Cr2Ni3Rh3 (Pmmm)
functional: r2SCAN
remark: metallic, and in good metals electrons carry most of the heat
bulk over shear modulus: 1.69
longitudinal sound speed: 6.07 km/s
transverse sound speed: 3.49 km/s
mean sound speed: 3.87 km/s
Debye temperature: 498 K
minimum lattice thermal conductivity: 1.4 W/(m K)

La3Pd2Ga3 (P-62m)
functional: r2SCAN
mean Bader charge (La): 1.38 e
mean Bader charge (Pd): -1.15 e
mean Bader charge (Ga): -0.62 e